{"compound": "Ni6GaAs", "space_group": "P4/mmm", "method": "r²SCAN", "(ρλ)_max (worst transport axis) [×10⁻¹⁶ Ω m²]": 25.1, "spin polarization of the current [%]": 15}
{"compound": "Mg3VRh4", "space_group": "P4/mmm", "method": "r²SCAN", "Vzz at the V nucleus [×10²¹ V/m²]": 1.15, "V-site field-gradient asymmetry parameter": 0.00, "magnitude of the V quadrupole coupling constant [MHz]": 1.45, "highest ν_NQR(V) [MHz]": 0.310}
{"compound": "C9H10N2O4S", "space_group": "P21", "method": "r2SCAN+rVV10", "VB1–VB2 splitting [eV]": 0.00}
{"compound": "Y2Pd5Cu5", "space_group": "Pmmm", "method": "r²SCAN", "Bader partial charge averaged over Y sites [e]": 1.83, "Bader partial charge averaged over Pd sites [e]": -0.65, "Bader partial charge averaged over Cu sites [e]": -0.08}
{"compound": "RaCoO2Br", "space_group": "Cmcm", "method": "r2SCAN+U", "Co-projected spin moment magnitude from a calculation with spin-orbit coupling [μ_B]": 1.74}
{"compound": "Y4Ni3Au", "space_group": "Pmm2", "method": "r²SCAN", "average volume per atom [A^3/atom]": 21}
{"compound": "ScPt2Au", "space_group": "I4/mmm", "method": "r²SCAN", "avg. Im ε_inter for λ from 800 to 2500 nm": 14}
{"compound": "Ba3ScGa2O8", "space_group": "C2/m", "method": "r²SCAN", "Nv at 300 K [cm⁻³]": 1.5e+20, "separation of the two highest valence bands in the VBM spin channel [eV]": 0.00, "E_VBM − E_VBM(opposite spin) [eV]": 0.01}